{"compound": "Sr2MgH6", "space_group": "P-3m1", "method": "PET-OMAD-S (machine-learned potential)", "V/N [A^3/atom]": 11.6}
{"compound": "Al8P4As3Sb", "space_group": "P3m1", "method": "DFT-PBEsol", "remark": "without LO-TO splitting", "ω_max(Γ) [1/cm]": 454}
{"compound": "BaGaSn2Zn", "space_group": "I-4m2, #119", "method": "DFT-r2SCAN", "average DOS within approximately ±0.2 eV of the Fermi level [states/eV per atom]": 0.199, "direction-averaged Drude plasma frequency [eV]": 4.126, "ab-plane unscreened plasma frequency [eV]": 4.894, "free-carrier plasma energy in the c direction [eV]": 1.778, "direction-averaged resistivity scaling figure of merit (ρ0λ) [10⁻¹⁶ Ω m²]": 29.34, "ρλ figure of merit for basal-plane transport [10⁻¹⁶ Ω m²]": 21.40}
{"compound": "AcZn2PAs2N2", "space_group": "Fmm2", "method": "DFT-PBEsol", "average DOS within approximately ±0.4 eV of the Fermi level [states/eV per atom]": 0.130}